## AuGa (space group Pnma), Si substituting for Ga, 12.5% Si
WC results
remark: doubtful: the k-mesh, or the interpolation on it, may be too coarse
density of states within about 0.4 eV of the Fermi level: 0.262 states/eV per atom

## W2GeSi3 (space group Fdd2, No. 43)
DFT-PBE results
density of states within about 0.4 eV of the Fermi level: 0.154 states/eV per atom

## PdSeS (space group Pca21, No. 29)
DFT-PBEsol results
remark: doubtful
density of states within about 0.4 eV of the Fermi level: 0.173 states/eV per atom

## Li2Ga2SiGe (space group P-4m2), neutral Ge-on-Ga antisite, 24-atom cell
DFT-r2SCAN results
density of states within about 0.4 eV of the Fermi level: 0.167 states/eV per atom

## NbMoRu2 (space group P4/mmm), Mn substituting for Nb, 1 in 8
DFT-PBEsol results
density of states within about 0.4 eV of the Fermi level: 0.998 states/eV per atom

## AgCuAs2Te2 (space group Pmn21, No. 31), bromine on the tellurium site (BrTe) (next to 3 Ag and 1 As), 1 in 8
AM05 results
density of states within about 0.4 eV of the Fermi level: 0.297 states/eV per atom

## ZrTiN2 (space group R-3m, No. 166), hafnium on the titanium site (HfTi), 12.5% Hf
DFT-PBE results
density of states within about 0.4 eV of the Fermi level: 0.378 states/eV per atom

## Li5In4 (space group P-3m1, No. 164), lead on the indium site (PbIn) (next to 3 In and 11 Li), 1 in 16
vdW-DF results
density of states within about 0.4 eV of the Fermi level: 0.170 states/eV per atom

## TaW2MoS8 (space group P-6m2)
DFT (LDA) results
density of states within about 0.4 eV of the Fermi level: 0.176 states/eV per atom

## AuCuAl4 (space group I422, No. 97)
DFT-PBE results
density of states within about 0.4 eV of the Fermi level: 0.326 states/eV per atom

## HfTiN (space group Cmmm, No. 65), lead on the hafnium site (PbHf), 12.5% Pb
DFT-PBEsol results
density of states within about 0.4 eV of the Fermi level: 0.524 states/eV per atom

## HfSnZrTiS8 (space group P2/m, No. 10)
DFT-PBE results
density of states within about 0.4 eV of the Fermi level: 0.123 states/eV per atom